First-principles data

compound	space group	case	method	electronic density of states near the Fermi level (within about 0.4 eV) [states/eV per atom]	near-E_F spin polarization [%]	total spin moment per cell [μ_B]	maximum site-projected spin moment [μ_B]
Ti₂NiAu	No. 99	manganese replacing nickel, 1 in 8	r2SCAN meta-GGA	0.773	-5.98	4.675	3.987
tetragonal Fe2B	I4/mcm	Au substituting for Fe, 1 in 16	HISS	0.245	-4.49	39.6	3.010